Computed values

At the r2SCAN+rVV10 level, a neutral N-site vacancy (V(N)) in Zn2SnSiN4 (space group No. 31) (nitrogen-rich environment) shows a formation energy E_f of 2.90 eV.
At the r2SCAN+D4 level, TiTe5 (space group No. 63) shows a crystal elongation from the Wulff construction of 1.31, a particle flatness (Wulff model) of 2.46, an area fraction of the dominant facet family in the Wulff shape of 48 %, an average surface energy of the equilibrium crystal shape of 0.23 J m-2, an E_f of a 5 nm nanoparticle of -0.343 eV atom⁻¹ and an ECS sphericity of 0.78.
According to r2SCAN+rVV10, Y6Ga3O2 (space group No. 139) has a bulk modulus K of 80 GPa.
According to r2SCAN+rVV10, Ba11Sb10 (space group Immm) has a mean energy for a set of vacant lattice sites of 0.86 eV.
According to r2SCAN, LuMoO4 (space group No. 13) has a ρ of 7.95 g cm⁻³, an energy above the convex hull of competing phases of 13 meV atom⁻¹ and a cohesive energy per atom of 6.44 eV atom⁻¹.
At the r2SCAN level, TaPd8(110) (space group No. 139) shows a work function Φ of 4.75 eV.
According to G0W0@r2SCAN, Hf2Se3S3 (space group No. 6) has a calculated QP gap at the G0W0 level of 1.65 eV.
According to r2SCAN, the (001) surface of Ca3Al2Si2 (space group Immm) has a molecular H2 adsorption energy (DFT, r2SCAN) of -0.07 eV.